Calculated properties

Crystal & Symmetry & Case & lab value & Method & Remark & Result \\
\hline
La2Pd2Si & Immm & - & - & r2SCAN & - & E$_{form}$ -0.9 eV atom⁻¹ \\
SrHOI & P63mc & - & - & HSE06 & - & calculated minimum direct energy gap 4.634 eV \\
PbGeSe$_2$ & P4/nmm & - & - & GAM & - & calculated minimum direct energy gap 0.593 eV \\
Ba$_4$N$_2$HCl & R$\bar{3}$m & - & - & r2SCAN & - & average electron effective mass 0.74 m_0 \\
ScCuOS & P4/nmm & at 5 GPa & - & WC & - & mean atomic volume 13 A^3/atom \\
Ni$_6$InSn intermetallic & P$\bar{6}$m2 & - & - & MACE-MPA-0 (machine-learned potential) & - & elastic stiffness coefficient c$_{44}$ 58.62 GPa; VRH Poisson's ratio 0.324; longitudinal acoustic velocity (polycrystalline average) 5.083 km/s; polycrystalline shear wave velocity 2.595 km/s; Debye characteristic temperature from elastic data 368.4 K \\
CdIn$_4$P$_4$Se & R3m & - & - & PBE0+SOC & - & calculated minimum direct energy gap 1.813 eV \\
calcium tin nitride (Ca$_4$SnN$_4$) & P$\bar{1}$ & - & - & PET-OMat-S (machine-learned potential) & - & Hill shear modulus 46.20 GPa; VRH Young's modulus 117.1 GPa; VRH Poisson's ratio 0.268; longitudinal acoustic velocity (polycrystalline average) 6.329 km/s; polycrystalline shear wave velocity 3.565 km/s; Debye characteristic temperature from elastic data 459.2 K \\
zinc carbide (Zn$_2$C) & P6$_3$/mmc & - & - & TM & - & E$_{form}$ 1.0 eV atom⁻¹ \\
scandium gallium aluminum nitride (ScGaAl$_2$N$_4$) & P3m1 & - & - & r2SCAN & - & E$_{form}$ -1.4 eV atom⁻¹ \\
sodium magnesium zirconium sulfide (Na$_2$MgZrS$_4$) & P2/m & - & - & PBEsol & - & lowest zone-center optical phonon frequency (negative if imaginary) 77.47 cm-1 \\
Li$_2$BaMg$_2$Ga$_2$ intermetallic & R$\bar{3}$m & - & - & PBEsol & - & density of electronic states g(E) within roughly 0.2 eV on either side of the Fermi level 0.693 states/eV per atom; Hill shear modulus 17.61 GPa; VRH Young's modulus 44.54 GPa; elastic stiffness coefficient c$_{11}$ 60.74 GPa; elastic stiffness coefficient c$_{12}$ 20.41 GPa; elastic stiffness coefficient c$_{13}$ 14.00 GPa \\
ScZrCu$_2$ intermetallic & P4mm & - & - & HSE06 & - & elastic stiffness coefficient c$_{13}$ 77.71 GPa; elastic stiffness coefficient c$_{33}$ 139.1 GPa; elastic stiffness coefficient c$_{44}$ 55.39 GPa; VRH Poisson's ratio 0.310; longitudinal acoustic velocity (polycrystalline average) 4.940 km/s; polycrystalline shear wave velocity 2.590 km/s \\
CuBiS2 & Pnma & at 3 GPa & CuBiS2 (Pnma) at ambient pressure: band gap = 1.65 eV (approximate value) & HSE06 & - & calculated minimum direct energy gap 1.524 eV \\
SnPb$_5$Si$_4$Ge$_2$ & Cm & - & - & SCAN & doubtful: it includes the strain energy of another functional's geometry & mixing energy relative to Sn$_3$Si$_2$Ge and Pb$_3$Si$_2$Ge in the Imm2 structure 15.06 meV atom⁻¹ \\
La$_4$Se$_3$O & Pm$\bar{3}$m & - & - & r2SCAN & - & density of electronic states g(E) within roughly 0.4 eV on either side of the Fermi level 0.549 states/eV per atom \\
Al$_3$P$_2$As & I$\bar{4}$m2 & +2% biaxial strain in the (001) plane & - & DD-RSH-CAM & - & calculated band gap 2.1 eV \\
ordered In$_{0.2}$Ga$_{0.8}$N & Imm2 & on the lattice of InAl4N5 & In0.2Ga0.8N (alloy, P63mc): band gap = 2.4 eV (film, 298 K, n-type, corrected for Fermi energy using interpolated electron mass, resonant Raman scattering) & HSE06 & - & calculated minimum direct energy gap 2.623 eV \\
barium calcium niobium boride (BaCaNb$_2$B$_8$) & Immm & - & - & PET-OMat-S (machine-learned potential) & without LO-TO splitting & highest phonon wavenumber at q = 0 (without LO–TO splitting) 756 cm-1 \\
PS$_2$ & C2/m & - & - & rVV10 & - & lowest zone-center optical phonon frequency (negative if imaginary) -194.9 cm-1 \\
InGaSSe$_2$ & Cc & -0.5% biaxial strain in the (010) plane & - & vdW-DF & - & mean atomic volume 29 A^3/atom \\
In3GaSe4 & R3m & -0.8% uniaxial strain along [11-20] & - & rVV10 & - & lowest zone-center optical phonon frequency (negative if imaginary) 18.09 cm-1 \\
Ag$_4$CuAl$_5$ intermetallic & P$\bar{6}$m2 & - & - & PBEsol & - & mean atomic volume 16 A^3/atom \\
niobium bismuth oxide (NbBiO$_5$) & P4/n & - & - & r2SCAN & - & mean atomic volume 14 A^3/atom \\
SiC & I2$_1$2$_1$2$_1$ & at 5 GPa & - & r2SCAN & - & lowest zone-center optical phonon frequency (negative if imaginary) 250.4 cm-1 \\
SrW2Si2C & P4/mmm & - & - & HSE06 & - & mean atomic volume 16 A^3/atom \\
AgAl$_3$ intermetallic & C2/c & on the lattice of CuAl3 & - & PBEsol & - & density of electronic states g(E) within roughly 0.2 eV on either side of the Fermi level 0.345 states/eV per atom \\
MgCd$_4$SeTe$_4$ & Imm2 & - & - & r2SCAN & - & average electron effective mass 0.12 m_0 \\
AlB3Sb3As & Pm & - & - & r2SCAN & - & density of electronic states g(E) within roughly 0.2 eV on either side of the Fermi level 0.047 states/eV per atom \\
NbIr$_3$ intermetallic & P6$_3$/mmc & - & - & HSE06 & doubtful: it includes the strain energy of another functional's geometry & E$_{form}$ -0.8 eV atom⁻¹ \\
Ta$_3$W$_2$Mo intermetallic & Cmmm & - & - & PBEsol & - & mean atomic volume 16 A^3/atom \\
Mg4GeSe5 & I4/m & - & - & r2SCAN & - & polycrystalline shear wave velocity 3.139 km/s; Debye characteristic temperature from elastic data 375.0 K \\